Calculated properties

SnS, two-dimensional crystal, +3% biaxial strain in its plane
functional: DFT (r2SCAN)
remark: doubtful: it relaxed to a cell whose proportions differ from the given one's by over 8%; without LO-TO splitting
maximum zone-center phonon frequency (no LO-TO splitting): 320 1/cm

Ti2ZnSn (space group Pmmm)
functional: r2SCAN+rVV10
formation energy from the elements: -0.3 eV/atom